DFT results

crystal  space group  system  theory  remark  formation energy [eV]
Pt2Sn2S7Te  Cm, #8  neutral Pt-on-S antisite defect (site 5 of 5), 24-atom cell, from the pure elements  MACE-MPA-0 (machine-learned potential)  -  2.0
PdNb4Ta5  P4/mmm, #123  neutral Pd-on-Nb antisite defect (8-fold site), 40-atom cell, from the pure elements  r2SCAN+SOC  doubtful: it includes the strain energy of another functional's geometry  -1.0
Ba7Bi3O2  I4/mmm  neutral Bi vacancy (9-fold site), 24-atom cell, from the pure elements  r²SCAN  -  4.1
Mo2W2SSe7  P3m1, #156  neutral vacant Mo site (next to 6 Se), 36-atom cell, from the pure elements  LDA  doubtful: it includes the strain energy of another functional's geometry  5.6
InBi2Se4I  C2/m, #12  neutral vacant Se site (next to 2 Bi and 1 In), 24-atom cell, from the pure elements  r²SCAN  -  2.0
Ga2In4P3Sb3  P1, #1  neutral vacant Ga site (next to 3 P and 1 Sb), 36-atom cell, from the pure elements  GGA-PBEsol  -  1.6
Al8NP7  P-4m2, #115  neutral vacant N site, 64-atom cell, from the pure elements  LDA  doubtful: it includes the strain energy of another functional's geometry  4.8
Bi3Sn3Cu4Au2  P3m1, #156  neutral vacant Cu site (site 1 of 4), 36-atom cell, from the pure elements  r2SCAN+SOC  -  0.1